First-principles data

With PW6B95-D3(BJ)//ωB97X-D3(BJ), we obtain for the reaction of TiBr4 with HCl to form TiBr3Cl and HBr in the gas phase (remark: the same calculation in ωB97M-V missed its lab check on transition metals' reaction enthalpies) a molar reaction enthalpy ΔrH at T = 298 K of 1.7 kJ mol⁻¹.
With r2SCAN-D4//ωB97X-D3(BJ), we obtain for the gas-phase addition MoO2(acac)2 + NH3 → MoO(acac)2(NH2)(OH) (acac: acetylacetonate) (remark: not checked against measurements) a molar reaction enthalpy ΔrH at T = 298 K of 57.5 kJ mol⁻¹.
Calculations on the gas-phase reaction Si(tBu)F3 → SiHF3 + Me2C=CH2 with PBE0-D3(BJ) (remark: not checked against measurements) yield a ΔH(298 K) of reaction of 126.8 kJ mol⁻¹ and a reaction entropy at 298 K and 1 bar of 175 J/(mol K).
Calculations on the gas-phase reaction Pt(CH3)2(CO)2 → Pt(CH3)(CO)2 + CH3 with r2SCAN-D4//PBE0-D3(BJ) (remark: not checked against measurements) yield an enthalpy change for the reaction at 298 K of 244.7 kJ mol⁻¹.
With CCSD(T)//ωB97X-D3(BJ), we obtain for SiCl4 + SiH2 → SiH2ClSiCl3 (insertion, gas phase) a molar reaction enthalpy ΔrH at T = 298 K of -220.7 kJ mol⁻¹.
Calculations on the ligand redistribution Ga(CH3)3(g) + SiCl4(g) → Ga(CH3)2Cl(g) + SiCl3CH3(g) with ωB97M-V//ωB97X-D3(BJ) (remark: not checked against measurements) yield a molar reaction enthalpy ΔrH at T = 298 K of -81.6 kJ mol⁻¹, a reaction free energy ΔG at 100 °C and 1 bar of -86.1 kJ mol⁻¹, a reaction free energy ΔG at 200 °C and 1 bar of -87.7 kJ mol⁻¹, a reaction free energy ΔG at 300 °C and 1 bar of -89.3 kJ mol⁻¹ and a reaction free energy ΔG at 400 °C and 1 bar of -90.9 kJ mol⁻¹.
With r2SCAN-D4//PBE0-D3(BJ), we obtain for the gas-phase reaction CH3NC(CH3)NCO → CH3NCCH2 + NHCO (remark: not checked against measurements) an enthalpy change for the reaction at 298 K of 121.4 kJ mol⁻¹.
With PBE0-D3(BJ), we obtain for the gas-phase reaction SiMe2(OMe)2 + HF → SiMeF(OMe)2 + CH4 a ΔH(298 K) of reaction of -148.0 kJ mol⁻¹ and a reaction entropy at 298 K and 1 bar of 2 J/(mol K).
Calculations on the gas-phase reaction TiCl3(OiPr) → TiHCl3 + Me2CO with r2SCAN-D4//PBE0-D3(BJ) (remark: not checked against measurements) yield a ΔH(298 K) of reaction of 253.4 kJ mol⁻¹.
Calculations on the gas-phase reaction MoOCl4 + Si(OCH3)(OSiH3)3 → MoO(CH3O)Cl3 + SiCl(OSiH3)3 (second reactant: a molecular model of a methoxy group; surface modeled: silica) with CCSD(T)//ωB97X-D3(BJ) (remark: not checked against measurements) yield a molar reaction enthalpy ΔrH at T = 298 K of -20.6 kJ mol⁻¹.
Calculations on the gas-phase reaction Si(CH3)3(N(C(CH3)(NCH3))(CH3)) → CH3NC(CH3)NCH2 + SiH(CH3)3 with CCSD(T)//PBE0-D3(BJ) (remark: not checked against measurements) yield an enthalpy change for the reaction at 298 K of 173.0 kJ mol⁻¹.
With optB88-vdW//PBE0-D3(BJ), we obtain for the gas-phase reaction Al(N(CH3)2)2Cp → AlH(N(CH3)2)Cp + CH3NCH2 (remark: not checked against measurements) an enthalpy change for the reaction at 298 K of 129.9 kJ mol⁻¹.
Calculations on the gas-phase reaction WCl6 → WCl5 + Cl with CCSD(T)//PBE0-D3(BJ) (remark: spin-orbit coupling is treated only roughly) yield an enthalpy change for the reaction at 298 K of 196.2 kJ mol⁻¹.
Calculations on the gas-phase reaction SiBr4 + NH3 → SiBr3(NH2) + HBr with ωB97M-V//PBE0-D3(BJ) yield a ΔH(298 K) of reaction of 10.3 kJ mol⁻¹, a Gibbs free energy of reaction at 298 K and 1 bar of 4 kJ mol⁻¹, a Gibbs free energy of reaction at 500 K and 1 bar of -2 kJ mol⁻¹ and a Gibbs free energy of reaction at 700 K and 1 bar of -8 kJ mol⁻¹.
With optB88-vdW//PBE0-D3(BJ), we obtain for the gas-phase reaction SiBr(CH3)3 → C2H6 + SiBrCH3 (remark: not checked against measurements) an enthalpy change for the reaction at 298 K of 225.1 kJ mol⁻¹.
With rev-vdW-DF2//PBE0-D3(BJ), we obtain for the gas-phase reaction Co(CO)3(NO) → Co(CO)2(NO) + CO (remark: the same calculation in ωB97M-V missed its lab check) an enthalpy change for the reaction at 298 K of 170.8 kJ mol⁻¹.
Calculations on the gas-phase reaction ZrCp2Cl2 → ZrCp2Cl + Cl with PBE0-D3(BJ) (remark: not checked against measurements) yield an enthalpy change for the reaction at 298 K of 420.7 kJ mol⁻¹ and a reaction entropy at 298 K and 1 bar of 145 J/(mol K).
Calculations on the gas-phase protolysis Si(CH3)3(N(CH3)2) + CH3OH → Si(CH3)3(OCH3) + HN(CH3)2 with PBE0-D3(BJ)//ωB97X-D3(BJ) yield a molar reaction enthalpy ΔrH at T = 298 K of -47.1 kJ mol⁻¹.
Calculations on the gas-phase reaction WO2(NMe2)2 → WO2H(NMe2) + MeN=CH2 with ωB97M-V//PBE0-D3(BJ) (remark: not checked against measurements) yield a ΔH(298 K) of reaction of 168.3 kJ mol⁻¹, a Gibbs free energy of reaction at 298 K and 1 bar of 116 kJ mol⁻¹, a Gibbs free energy of reaction at 500 K and 1 bar of 79 kJ mol⁻¹ and a Gibbs free energy of reaction at 700 K and 1 bar of 42 kJ mol⁻¹.
With CCSD(T)//ωB97X-D3(BJ), we obtain for the gas-phase ligand exchange NbF5 + Al(C2H5)3 → Nb(C2H5)F4 + Al(C2H5)2F (remark: not checked against measurements) a molar reaction enthalpy ΔrH at T = 298 K of -62.0 kJ mol⁻¹.
Calculations on the gas-phase abstraction IrF6 + H → IrF5 + HF with CCSD(T)//ωB97X-D3(BJ) (remark: the same calculation in ωB97M-V missed its lab check on transition metals' reaction enthalpies; a ground state's spin is unsure; strong spin-orbit coupling is left out) yield a molar reaction enthalpy ΔrH at T = 298 K of -252.3 kJ mol⁻¹.
Calculations on the gas-phase reaction Mo(N(CH3)2)4 + SiH3OH → Mo(N(CH3)2)3(OSiH3) + HN(CH3)2 (second reactant: a molecular model of a lone silanol, in its smallest model; surface modeled: silica) with r2SCAN-D4//ωB97X-D3(BJ) (remark: not checked against measurements) yield a molar reaction enthalpy ΔrH at T = 298 K of -26.3 kJ mol⁻¹.
Calculations on the gas-phase reaction Si(CH3)3(OH) → C2H6 + Si(CH3)(OH) with optB88-vdW//PBE0-D3(BJ) (remark: not checked against measurements) yield an enthalpy change for the reaction at 298 K of 214.5 kJ mol⁻¹.
With r2SCAN-D4//PBE0-D3(BJ), we obtain for the gas-phase reaction TaF4(NMe2) → TaHF4 + MeN=CH2 (remark: not checked against measurements) a ΔH(298 K) of reaction of 220.3 kJ mol⁻¹.